Crystal; Case; Functional; Remark; C_Q(¹⁷O) [MHz]
amorphous InGaZnO4 of low density (5.53 g/cm³); O atom (bonded to 3 In and 1 Zn at 2.10 to 2.18 Å), defect-free, quenched sample 3; HSE06 on r2SCAN geometries; "such values missed their lab check; a learned potential made the glass; the sign means little, as η is near 1"; -3.33